Computed values

Formula & Functional & Remark & Result \\
\hline
cubic spinel CdIn2O4 & PBEsol & doubtful & mean electronic relative permittivity 5.073; long-wavelength refractive index (mean over directions) 2.252 \\
rutile-type IrO2 & LDA & - & density of states within about 0.2 eV of the Fermi level 0.507 states/eV per atom \\